Simulation summary

## Al1 Ga2 Sb3(100) slab (Cmc2₁), film thickness 13.0 Å
r²SCAN+D3(BJ)-ATM results
remark: doubtful: it includes the strain energy of another functional's geometry
surface energy per unit area: 0.6 J/m²

## Ba3 Li1 Nb2 O9 (P-3m1), neutral Li(Ba) center (site 1 of 2), supercell size: 45 atoms
DFT-r2SCAN results
mean outward NN displacement Δr around the defect: 0.036 angstrom
maximum displacement of a host atom from its unrelaxed position: 0.266 angstrom

## ordered Mg₀.₂₅Zn₀.₇₅O(001) slab (C2/m), film thickness 11.1 Å
HSEsol results
CBM depth below vacuum: 3.7 eV

## Al5 As3 In1 P3 (P3m1), neutral In(Al) center (site 3 of 5), 36-atom supercell, referenced to the pure elements
DFT-PBEsol results
energy of formation: 1.0 eV